body-centered cubic Au, titanium substitutional, 1 of 32 replaced | PBEsol+DMFT | largest lasting moment of a d shell in the paramagnet: 0.323 μB | largest instantaneous moment of a d shell: 1.668 μB
Ir₂Cr₂TiHf₃ (space group #107) | PBEsol+DMFT | largest lasting moment of a d shell in the paramagnet: 0.842 μB | largest instantaneous moment of a d shell: 2.156 μB | mass enhancement of the quasiparticles: 1.526